Simulation summary

DD-PBE0 run on interstitial H in amorphous InGaZnO4 (cooled at 270 K/ps) (remark: a learned potential made the glass; not checked against measurements) finished: site-to-site standard deviation of the charge transition level ε(+1/-1) with the -1 state restricted to the hydride = 0.19 eV